Crystal; Symmetry; Theory; Result
Fe1 Mg1 O2; No. 141; GGA-PBEsol; "transverse speed of sound in a polycrystal 4.021 km/s; elastic Debye temperature 632.6 K"
Ge1 Li2 S1 Te2; No. 156; r²SCAN; density of states within about 0.2 eV of the Fermi level 0.452 states/eV per atom
Au1 Ti1 Zr1; No. 107; HISS+SOC; theoretical band gap 0.00 eV
Cl6 Ge1 K2; No. 87; r2SCAN+D3(BJ)-ATM; static dielectric constant 6.6